## rubidium lead trichloride in R-3, no. 148
r2SCAN+rVV10 shifted to the HSE06 gap results
direct optical absorption onset E_onset at 1 μm⁻¹: 5.00 eV
calculated absorption onset relative to the band gap: 0.40 eV
direct optical absorption onset E_onset at 10 μm⁻¹: 5.32 eV
α at 589 nm (direct transitions only): 0.00 per μm
ideal solar conversion efficiency of a 0.5 micron thick PV cell without phonon-assisted absorption: 0.0 %

## KMgHBr2 in P4/mmm, no. 123
r2SCAN shifted to the HSE06 gap results
direct optical absorption onset E_onset at 1 μm⁻¹: 4.21 eV
calculated absorption onset relative to the band gap: 0.33 eV
direct optical absorption onset E_onset at 10 μm⁻¹: 5.83 eV
α at 589 nm (direct transitions only): 0.00 per μm
ideal solar conversion efficiency of a 0.5 micron thick PV cell without phonon-assisted absorption: 0.0 %

## K3NaBr4 in Cmmm
r2SCAN+rVV10 shifted to the HSE06 gap results
direct optical absorption onset E_onset at 1 μm⁻¹: 5.54 eV
calculated absorption onset relative to the band gap: 0.01 eV
direct optical absorption onset E_onset at 10 μm⁻¹: 6.29 eV
α at 589 nm (direct transitions only): 0.00 per μm
ideal solar conversion efficiency of a 0.5 micron thick PV cell without phonon-assisted absorption: 0.0 %

## VP4O12 in C2/c, no. 15
r2SCAN+U shifted to the HSE06 gap results
direct optical absorption onset E_onset at 1 μm⁻¹: 2.90 eV
calculated absorption onset relative to the band gap: 0.00 eV
direct optical absorption onset E_onset at 10 μm⁻¹: 3.74 eV
α at 589 nm (direct transitions only): 0.00 per μm
ideal solar conversion efficiency of a 0.5 micron thick PV cell without phonon-assisted absorption: 3.8 %

## CoTe2O5 in Pbcn, no. 60
r2SCAN+U shifted to the HSE06 gap results
direct optical absorption onset E_onset at 1 μm⁻¹: 3.66 eV
calculated absorption onset relative to the band gap: 0.50 eV
direct optical absorption onset E_onset at 10 μm⁻¹: 4.14 eV
α at 589 nm (direct transitions only): 0.00 per μm
ideal solar conversion efficiency of a 0.5 micron thick PV cell without phonon-assisted absorption: 1.1 %

## C2H5ClN6PbS in P21/c
r2SCAN+rVV10 shifted to the HSE06 gap results
direct optical absorption onset E_onset at 1 μm⁻¹: 4.17 eV
calculated absorption onset relative to the band gap: 0.04 eV
direct optical absorption onset E_onset at 10 μm⁻¹: 4.34 eV
α at 589 nm (direct transitions only): 0.00 per μm
ideal solar conversion efficiency of a 0.5 micron thick PV cell without phonon-assisted absorption: 0.0 %

## NaTiCl2F2 in C2/c, no. 15
r2SCAN+U shifted to the HSE06 gap results
direct optical absorption onset E_onset at 1 μm⁻¹: 4.16 eV
calculated absorption onset relative to the band gap: 0.71 eV
direct optical absorption onset E_onset at 10 μm⁻¹: 4.89 eV
α at 589 nm (direct transitions only): 0.00 per μm
ideal solar conversion efficiency of a 0.5 micron thick PV cell without phonon-assisted absorption: 0.3 %

## Ba2Be2PuO6 in R-3m, no. 166
r2SCAN shifted to the HSE06 gap results
direct optical absorption onset E_onset at 1 μm⁻¹: 3.10 eV
calculated absorption onset relative to the band gap: 0.00 eV
direct optical absorption onset E_onset at 10 μm⁻¹: 5.88 eV
α at 589 nm (direct transitions only): 0.00 per μm
ideal solar conversion efficiency of a 0.5 micron thick PV cell without phonon-assisted absorption: 2.8 %